{"formula": "Ca5Pt3", "sg": "#140", "xc": "r²SCAN", "interband ε2 (3 eV)": 6.8, "interband ε2 (5 eV)": 5.5}
{"formula": "Ba3Mg2In7", "sg": "#166", "xc": "r²SCAN", "interband ε2 (3 eV)": 9.5, "interband ε2 (5 eV)": 3.6}